A surface Al atom (bonded to 5 O, and to Br of the adsorbate; 0.1 Å below the adsorbate-free surface's top heavy atom) beside reacted HBr (split into Br (on Al) and H (on O)) on bare α-Al2O3(1-102) (coverage 0.82 per nm²) was studied in r2SCAN ΔSCF on r2SCAN+rVV10 geometries (remark: its lab check passed, but had no case like this; other products may be lower), where its core-level Al 2p3/2 binding-energy shift (relative to the substrate's own line) equals 0.04 eV, its initial-state part of the Al 2p3/2 shift (relative to the substrate's own line) equals 0.00 eV and its final-state (screening) part of the Al 2p3/2 shift (relative to the substrate's own line) equals 0.04 eV.